First-principles data

IrO₃ (iridium(VI) oxide) in #167 | GGA-PBEsol | formation energy -0.6 eV/atom
Zr8Pt2AgAu in I4/mmm | MS2 (remark: doubtful: it includes the strain energy of another functional's geometry) | formation energy -0.5 eV/atom
Cd₆HgSe₃Te₄ in #160 | SevenNet-l3i5+D3(BJ) (machine-learned potential) | formation energy -0.4 eV/atom
Na₂ThP₂ in #164 | PET-OMat-S (machine-learned potential) | formation energy -0.9 eV/atom